Computed values

Compound, Symmetry, Case, Functional, VBM depth below vacuum [eV]
AgO4I, "I-42m, tetragonal", "(110) facet, 11.1 Å film", PBEsol, 6.85
bismuth antimonide (BiSb), "R3m, rhombohedral", "(11-20) facet, 6.7 Å film", PBEsol, 4.53